LiNbO3-type MgTiO₃ (space group R3c, No. 161) (-1% [112̄0] uniaxial strain) was studied in r2SCAN meta-GGA, where its static relative permittivity equals 22. Measurements on unstrained MgTiO3 (R-3) find a static permittivity of 17 (ceramic, at 5 GHz). Within HSE06 hybrid DFT, CdZrSeO₆ (space group P312, No. 149) is found to have a density ρ of 5.641 g/cc, an average nearest-neighbor distance of 1.888 angstrom, a lattice parameter along the a axis of 5.194 angstrom, a unit cell dimension c of 4.771 angstrom and a Zr-site bond length averaged over the 6 nearest neighbours of 2.082 angstrom. NbMo₃ (space group P4/mmm, No. 123) was studied in r²SCAN+rVV10, where its DOS near E_F (about ±0.2 eV) equals 0.467 states/eV per atom and its mean Fermi velocity ⟨v_F⟩ equals 7.681 10⁵ m/s. Within PET-OMat-S+D3(BJ) (machine-learned potential), CsSiSe₃ (space group P1̄, No. 2) is found to have a ΔE_f of -0.7 eV/atom.